Computed values

* ordered Ta0.5Nb0.5SSe (P3m1, No. 156): r2SCAN+D3(BJ)-ATM density of states within about 0.2 eV of the Fermi level 0.820 states/eV per atom